The (110) surface of Ti5Ru4Ga in P4/mmm (4.3 Å film) was studied in DFT-LDA, where its work function equals 4.2 eV. the (11-20) TiCuAl surface in P-6m2, No. 187 (8.4 Å slab) was studied in HSEsol, where its work function equals 4.6 eV. the (1 0 0) Ti2Co surface in I4/mmm, No. 139 (11.8 Å slab) was studied in BLYP, where its work function equals 2.8 eV. Within r²SCAN+rVV10, the (1 0 0) Ir5Co4 surface in I4/mmm, No. 139 (7.8 Å slab) (remark: not the ground state) is found to have a work function of 4.7 eV. the (1 0 0) YPd2Zn4 surface in P42/mnm, No. 136 (3.7 Å slab) was studied in r²SCAN+D3(BJ)-ATM, where its work function equals 3.9 eV. Within r²SCAN, the (10-10) NiWP2 surface in P63/mmc, No. 194 (5.7 Å slab) is found to have a work function of 5.0 eV. Within HSE, the (1 0 1) LaCu2Zn4 surface in I4/mmm, No. 139 (12.1 Å slab) is found to have a work function of 4.4 eV. the (10-10) Mg3IrCu2 surface in P-3m1, No. 164 (7.6 Å slab) was studied in TM, where its work function equals 3.5 eV. the (1 0 1) Ti2Pd3Ag surface in P4/mmm, No. 123 (11.0 Å slab) was studied in mBEEF, where its work function equals 4.2 eV. A (010) film of Sr3Al2Ge2 (about 7 Å thick, with Ga for the outermost Al) was studied in GGA-PBEsol, where its work function equals 3.4 eV. Within WC, a film, in (110) orientation, of Mg4ZnGa (ca. 12 Å thick, outermost gallium exchanged for silicon) (remark: doubtful) is found to have a work function of 3.4 eV. Within vdW-DF3-opt1, the (110) surface of Ru2Ir3Zn in P4/mmm (11.5 Å film) is found to have a work function of 5.4 eV. A film, in (110) orientation, of GaAlGe (~11 Å thick, indexed on the ordered crystal's axes, outermost Al replaced by In) was studied in r²SCAN, where its work function equals 4.2 eV. Within DFT-LDA, the (0 1 0) UCuO4 surface in P21/c, No. 14 (9.9 Å slab) is found to have a work function of 6.5 eV. the (11-20) Au2SnSb surface in R3m, No. 160 (8.3 Å slab) was studied in GGA-PBEsol, where its work function equals 4.3 eV. Within HSE, the (1 1 0) Hf2ZrIrN surface in Cmcm, No. 63 (12.4 Å slab) is found to have a work function of 3.5 eV.